r2SCAN+rVV10 run on MnIn17Ga18As35Se (Pm, #6) finished: maximum local magnetic moment = 4.16 μ_B, μ_0M_s = 0.00 T, min(E_non-FM) − E_FM = -4 meV per magnetic atom
DFT (r2SCAN) run on VCoPo (F-43m, #216) finished: maximum local magnetic moment = 2.51 μ_B, μ_0M_s = 0.41 T, magnitude of the spin polarization at the Fermi level = 100 %
DFT (r2SCAN) run on CoNi4Sb4Te (Cmcm, #63) finished: maximum local magnetic moment = 0.84 μ_B, μ_0M_s = 0.00 T, magnitude of the spin polarization at the Fermi level = 0.00 %, min(E_non-FM) − E_FM = -11 meV per magnetic atom
DFT (r2SCAN) run on KBaMnUO6 (P4/nmm, #129) finished: maximum local magnetic moment = 3.22 μ_B, μ_0M_s = 0.00 T, min(E_non-FM) − E_FM = -9 meV per magnetic atom
r2SCAN+rVV10 run on NiGa2S4 (P-3m1) finished: maximum local magnetic moment = 1.41 μ_B, μ_0M_s = 0.00 T, min(E_non-FM) − E_FM = -10 meV per magnetic atom
r2SCAN+U+rVV10 run on K3Co5O10 (C2221, #20) finished: maximum local magnetic moment = 1.05 μ_B, μ_0M_s = 0.00 T, min(E_non-FM) − E_FM = -11 meV per magnetic atom
r2SCAN+rVV10 run on Sr24MoSi7O7N (P1, #1) finished: maximum local magnetic moment = 4.00 μ_B, μ_0M_s = 0.00 T, min(E_non-FM) − E_FM = -72 meV per magnetic atom
r2SCAN+U run on V2O3 (C2/c, #15) finished: maximum local magnetic moment = 1.46 μ_B, μ_0M_s = 0.00 T, min(E_non-FM) − E_FM = -28 meV per magnetic atom; vs experiment: ordered moment = 1.2 μB (monoclinic, for V, neutron diffraction)